Computed values

formula & case & functional & remark & result \\
\hline
Si–O bond cleavage in Si(OH)$_{3}$-OTi(OH)$_{3}$ (titanium silicate cluster model) by HF with H$_{3}$O⁺ in aqueous solution & extra explicit H2O: 3, etchant: 1 mol/L, preassociated, mechanism: associative & ωB97M-V/C-PCM//B3LYP-D4 & this method missed its lab check; includes the metal's uptake of water; the metal may hold too few waters; forms with a further bridge, which can be much lower, were left out & ΔG$_{RC}$ relative to isolated reactants (T = 25 °C) 18.0 kJ mol⁻¹; activation free energy from the separated reactants to the first transition state (Si–F bond formation) at 25 °C 46.5 kJ mol⁻¹; G$_{rel}$ of the 1st intermediate (adduct, T = 25 °C, referenced to separated reactants) 16.4 kJ mol⁻¹; relative free energy of the second transition structure (H transfer) at 25 °C, with the sum of the isolated reactants set to zero 17.6 kJ mol⁻¹; relative free energy at 25 °C of the adduct formed as the second intermediate, with the sum of the isolated reactants set to zero 8.1 kJ mol⁻¹; G(TS3, H transfer) − G(isolated reactants) at 25 °C 43.0 kJ mol⁻¹ \\
wurtzite GaN with Y on 16.7% of the cation sites & (0001) film at 0% biaxial strain, one quasi-random Ga40Y8N48 cell, uniform polarization reversal through the layered hexagonal structure & r²SCAN & - & switched charge density along c divided by two (P$_{s}$) 120.1 μC cm⁻² \\